Simulation summary

| formula | symmetry | case | functional | remark | result |
|---|---|---|---|---|---|
| isolated neutral Ar–Co atom pair | - | lowest-energy spin-unrestricted solution found | scalar-relativistic Hartree-Fock | unlike r2SCAN's | Nα − Nβ at R = 1.4 Å 3; Nα − Nβ at R = 1.5 Å 3; Nα − Nβ at R = 1.6 Å 3; Nα − Nβ at R = 1.8 Å 3 |
| β-ZrF4(100) with one added ZrF4 unit | - | ligand transfer F* + Hacac → acac* + HF, which hands acac to the added Zr atom (originally bonded to 6 F), in-plane supercell area: 1.54 nm2 | rev-vdW-DF2//r²SCAN+rVV10 | not checked against measurements; a surface atom is also pulled from its site | E_rxn, isolated reactants to isolated products -0.59 eV; ΔE_rxn (separated reactants → adsorbed products, before desorption) -1.18 eV; energy to desorb the gaseous product 0.59 eV |
| Co-decorated (10-13)[1-210] symmetric tilt grain boundary in hcp Ru | - | substitutional at Ru site, 2.25 solute atoms/nm² | LDA | the functionals differ on the solute's moment | cobalt solute magnetic moment 0.00 μ_B |
| zinc-blende AlAs | F-43m, No. 216 | Rh_Al | r²SCAN | - | net atomic charge of Rh from Bader analysis, defect charge state +2 -0.01 e |
| amorphous InGaZnO4 of low density (5.53 g/cm³) | - | In atom (bonded to 4 O; 3.91 Å from the defect) at interstitial H (charge -1; as H on metal; nearest metals Zn at 1.7 Å, In at 1.9 Å, Zn at 3.0 Å, Ga at 3.3 Å and Ga at 3.5 Å) | r²SCAN | such values missed their lab check, which had only other elements; a learned potential made the glass; usually not the lowest form at this charge | C_Q (e²qQ/h) of ¹¹⁵In -197 MHz; EFG asymmetry parameter η 0.34 |
| Al(C2H5)2(acac) adsorbed on Al/Ir-terminated IrAl(110) | - | acac: acetylacetonate | optB88-vdW//rev-vdW-DF2 | the same calculation in rev-vdW-DF2 missed its lab check; a bond is so stretched that an adsorbate may be little more than its pieces | ΔE_ads (negative for stable adsorption) -1.87 eV; reaction energy to form it from solid aluminum and gaseous CH4, H2O and H2 3.98 eV |
| a shorted capacitor of tetragonal (P4mm) PbTiO3 (001) between Pt(001) electrodes | - | 17 cation planes thick, ending in PbO, fcc Pt strained to fit the film, abrupt single-domain model, with Ca in place of all the outermost cations at its top interface, polarized toward the top interface | RPBE on r²SCAN+rVV10 geometries | not checked against measurements; carriers spilled into the film in r2SCAN+rVV10, so barriers and fields reflect a pinned band edge, not the interface | n-type Schottky barrier shift at the top interface with respect to the stoichiometric case -1.09 eV |
| Co replacing Cu at the (101)[010] STGB in θ-CuAl2 | - | solute coverage of one atom per 0.92 nm² | RPBE | not checked against measurements; a lower structure of the clean boundary exists | ΔE_seg for the lowest-energy segregation site, bulk CuAl2 substitutional reference (negative = attractive) -0.19 eV |